Computed values

According to r²SCAN, intermetallic Ta$_2$Nb$_3$Fe in #65 has a B$_0$ of 176 GPa. According to r²SCAN, face-centered cubic holmium has a B$_0$ of 41 GPa. In experiments on Ho (P63/mmc), the bulk modulus is 39.7 GPa (298 K, isothermal). At the r²SCAN level, intermetallic Sc$_2$Pt$_3$Cu$_2$ in #12 shows a B$_0$ of 139 GPa. At the r²SCAN level, La3Cu4Si4 in Immm shows a B$_0$ of 97 GPa. According to r²SCAN, Y2AgAuO4 in P-6m2 has a B$_0$ of 120 GPa. According to r²SCAN, Pb2P2O7 in P-1 has a B$_0$ of 51 GPa. According to r²SCAN, intermetallic Y$_4$PdAg in #216 has a B$_0$ of 60 GPa. According to r2SCAN+U, BiMnO(PO4) in P21/c has a B$_0$ of 80 GPa. At the r2SCAN+U level, gillespite II (BaFeSi$_4$O$_{10}$) shows a B$_0$ of 57 GPa. Experimentally, BaFeSi4O10 (gillespite I (tetragonal), P4/ncc) has a bulk modulus of 62 GPa (single crystal, isothermal, static compression). At the r²SCAN level, the erbium sulfide ErS$_2$ in #129 shows a B$_0$ of 102 GPa. At the r²SCAN level, the strontium copper sulfide SrCu$_3$S$_3$ in #176 shows a B$_0$ of 44 GPa. According to r²SCAN, the magnesium palladium silicide Mg$_2$PdSi$_2$ in #127 has a B$_0$ of 98 GPa. At the r2SCAN+U level, the indium molybdenum fluoride InMoF$_6$ in #225 shows a B$_0$ of 100 GPa. According to r²SCAN, the magnesium zirconium tungsten oxide MgZrWO$_6$ in #102 has a B$_0$ of 180 GPa. At the r²SCAN level, intermetallic CrNi$_4$Zn$_3$ in #123 shows a B$_0$ of 165 GPa. At the r²SCAN level, intermetallic GdCu$_2$ in #74 shows a B$_0$ of 84 GPa. According to r2SCAN+rVV10, La9CSb5O4 in P4/n has a B$_0$ of 67 GPa. According to r²SCAN, Mg8Rh2Ag in C2/m has a B$_0$ of 61 GPa. At the r²SCAN level, intermetallic Ti$_4$NbNi$_5$Sn$_5$ in #160 shows a B$_0$ of 141 GPa. At the r²SCAN level, intermetallic SrMg$_4$Cu in #51 shows a B$_0$ of 36 GPa. According to r²SCAN, LiAlSi$_4$O$_{10}$ petalite has a B$_0$ of 53 GPa. At the r2SCAN+rVV10 level, BiPtTe in P213 shows a B$_0$ of 100 GPa. At the r²SCAN level, the terbium osmium germanide Tb$_3$Os$_4$Ge$_{13}$ in #223 shows a B$_0$ of 128 GPa. At the r2SCAN+rVV10 level, manganese disulfide (MnS$_2$) in #164 shows a B$_0$ of 37 GPa. As measured, MnS2 (hauerite, Pa-3) has a bulk modulus of 76 GPa (static compression).